Computed values

At the HSE level, Mg2V2O7 (C2/m) shows a lattice constant a of 6.435 Å, a lattice constant b of 8.593 Å, a lattice constant c of 4.923 Å, a density of 3.287 g/cm³, a mean distance to the nearest neighbour of 1.762 Å and a β of the conventional cell of 103.1 °. In experiments on Mg2V2O7 (triclinic, P-1), the density is 3.1 g/cm³ (observed density).
According to HSE, Ba₄PbAt₄(001) (C2/m, monoclinic) (10.6 Å film) has a computed smallest direct gap of 0.979 eV.
At the HSE level, Ti₂WCo₃Ge₃(010) (Amm2, orthorhombic) (10.5 Å film) shows a density of states within about 0.2 eV of the Fermi level of 0.163 states/eV per atom, a spin polarisation near the Fermi level of 73.12 % and a largest spin moment on one atom of 1.820 μB.
According to HSE, a Ga substitutional on Sn (GaSn) in ordered Sn₀.₁Si₀.₉ (I4̄, tetragonal) (1 in 4) (remark: doubtful: it includes the strain energy of another functional's geometry) has a substitution energy of 0.54 eV.